* LaCoP in I4₁md: PBEsol atomic volume 18.2 Å^3/atom
* Fe2PtPd in P4/mmm, +2.4% biaxial strain in the (001) plane, other dimensions held: PBEsol net magnetic moment μ 1.68 μB per atom
* HfNiSi₂ in Pmn2₁: r2SCAN bulk resistivity at room temperature 41.3 μΩ·cm
* Ag₂Sb in C2/c: LDA (remark: doubtful: it includes the strain energy of another functional's geometry) E_form 0.10 eV/atom
* LaTiNO₂ in I2₁2₁2₁: HISS theoretical direct band gap 2.766 eV
* BeZn₂STe₂ in P6₃mc: MACE-MPA-0 (machine-learned potential) lowest optical phonon frequency at Γ (imaginary shown as negative) 24.68 cm-1
* CdRuPdIn in F-43m, on the lattice of MgRuPdIn: PET-OMat-S (machine-learned potential) lowest optical phonon frequency at Γ (imaginary shown as negative) 150.2 cm-1
* AuGeTe₄ in C2/m, (010) in-plane biaxial strain of +2.4%: MACE-MPA-0 (machine-learned potential) (remark: without LO-TO splitting) highest Γ-point phonon frequency 158 cm-1